First-principles data

Hf0.5Zr0.5O2 (polar orthorhombic Pca2₁) doped with Yb on 18.8% of the cation sublattice and charge-balanced by vacancies on 4.69% of O sites, no applied stress, one SQS realization with cell contents Hf13Zr13Yb6O61 | r2SCAN (remark: not checked against measurements; the polar phase is strongly distorted) | polycrystalline bulk modulus in the Hill approximation: 207 GPa | GH: 88 GPa
polar orthorhombic (space group No. 29) Hf0.5Zr0.5O2 co-substituted with Al (3.12% of cation sites) and Y (3.12% of cation sites) plus compensating O-site vacancies (1.56% of O sites), no applied stress, one SQS realization with cell contents Hf15Zr15AlYO63 | r2SCAN (remark: not checked against measurements) | polycrystalline bulk modulus in the Hill approximation: 199 GPa | GH: 100 GPa
monoclinic HfO2 of space group P21/c doped with La (6.25% of cation sites) and Al (6.25% of cation sites), compensated by vacancies on 3.12% of O sites, no applied stress, one SQS realization with cell contents Hf28La2Al2O62 | r²SCAN+rVV10 (remark: not checked against measurements) | polycrystalline bulk modulus in the Hill approximation: 169 GPa | GH: 79 GPa
polar orthorhombic (Pca21) HfO2 with Sn on 3.12% of the cation sites and uncompensated vacancies on 3.12% of the O sites, stress-free, one quasi-random Hf31SnO62 cell | r2SCAN (remark: not checked against measurements) | polycrystalline bulk modulus in the Hill approximation: 206 GPa | GH: 109 GPa
dysprosium-doped Hf0.5Zr0.5O2, monoclinic P21/c polymorph, 12.5% cation-site substitution, 3.12% of O sites vacant as compensation, no applied stress, one SQS realization with cell contents Hf14Zr14Dy4O62 | r²SCAN+rVV10 (remark: not checked against measurements) | polycrystalline bulk modulus in the Hill approximation: 184 GPa | GH: 89 GPa
polar orthorhombic (space group No. 29) Hf0.5Zr0.5O2 co-substituted with La (3.12% of cation sites) and Y (3.12% of cation sites) plus compensating O-site vacancies (1.56% of O sites), no applied stress, one SQS realization with cell contents Hf15Zr15LaYO63 | PBEsol (remark: not checked against measurements) | polycrystalline bulk modulus in the Hill approximation: 202 GPa | GH: 100 GPa
polar orthorhombic (space group No. 29) Hf0.5Zr0.5O2 co-substituted with La (6.25% of cation sites) and Ce (3.12% of cation sites) plus compensating O-site vacancies (1.56% of O sites), no applied stress, one SQS realization with cell contents Zr15Hf14La2CeO63 | PBEsol (remark: not checked against measurements) | polycrystalline bulk modulus in the Hill approximation: 200 GPa | GH: 94 GPa
polar orthorhombic (space group No. 29) HfO2 co-substituted with Y (6.25% of cation sites) and Sc (6.25% of cation sites) plus compensating O-site vacancies (3.12% of O sites), no applied stress, one SQS realization with cell contents Hf28Y2Sc2O62 | r2SCAN (remark: not checked against measurements) | polycrystalline bulk modulus in the Hill approximation: 211 GPa | GH: 100 GPa
polar orthorhombic (space group No. 29) HfO2 co-substituted with Gd (6.25% of cation sites) and Sc (6.25% of cation sites) plus compensating O-site vacancies (3.12% of O sites), no applied stress, one SQS realization with cell contents Hf28Gd2Sc2O62 | r²SCAN+rVV10 (remark: not checked against measurements) | polycrystalline bulk modulus in the Hill approximation: 217 GPa | GH: 102 GPa
polar Pca2₁ phase of HfO2 with 3.12 cat.% Al and 3.12 cat.% Ta, no applied stress, one SQS realization with cell contents Hf30AlTaO64 | r²SCAN+rVV10 (remark: not checked against measurements) | polycrystalline bulk modulus in the Hill approximation: 219 GPa | GH: 117 GPa
tetragonal (P42/nmc) Hf0.5Zr0.5O2 with Ga on 3.12% of the cation sites and Ta on 3.12% of the cation sites, stress-free, one quasi-random Hf15Zr15GaTaO64 cell | r²SCAN+rVV10 (remark: not checked against measurements) | polycrystalline bulk modulus in the Hill approximation: 196 GPa | GH: 56 GPa
polar orthorhombic (Pca21) HfO2 with Zr on 25% of the cation sites, with the dopants filling adjacent cation planes in turn, normal to the polar phase's b axis, stress-free, Hf24Zr8O64 cell | PBEsol (remark: not checked against measurements) | polycrystalline bulk modulus in the Hill approximation: 218 GPa | GH: 111 GPa
La,F-codoped polar orthorhombic ZrO2 (Pca2₁) with La on 3.12% of cation sites and F on 1.56% of anion sites, no applied stress, one SQS realization with cell contents Zr31LaO63F | PBEsol (remark: not checked against measurements) | polycrystalline bulk modulus in the Hill approximation: 202 GPa | GH: 99 GPa
polar orthorhombic (Pca21) Hf0.5Zr0.5O2 with Al on 12.5% of the cation sites and Ta on 12.5% of the cation sites, stress-free, one quasi-random Hf12Zr12Al4Ta4O64 cell | LDA (remark: not checked against measurements; uncertain, as one strain is very soft) | polycrystalline bulk modulus in the Hill approximation: 193 GPa | GH: 95 GPa
gadolinium and tantalum co-doped HfO2, monoclinic P21/c polymorph, 12.5% and 12.5% of cation sites respectively, no applied stress, one SQS realization with cell contents Hf24Gd4Ta4O64 | r²SCAN+rVV10 (remark: not checked against measurements) | polycrystalline bulk modulus in the Hill approximation: 164 GPa | GH: 95 GPa
m-ZrO2 (space group P21/c) with uncompensated oxygen vacancies at 1.56% of oxygen sites, unstrained Zr32O63 supercell | r²SCAN+rVV10 (remark: not checked against measurements) | polycrystalline bulk modulus in the Hill approximation: 159 GPa | GH: 92 GPa